First-principles data

r²SCAN gives GePt5Sb (space group P4/mmm) a resistivity times mean free path along worst axis of 22.0 ×10⁻¹⁶ Ω m². r²SCAN predicts that Mg2Rh2Si (space group P4/mbm) has a shear modulus of 55.4 GPa, a Young's modulus of 145 GPa, a Poisson ratio of 0.31, a density of 5.89 g/cm³, a hydrostatic bulk modulus of 124 GPa and a universal anisotropy index of 1.1.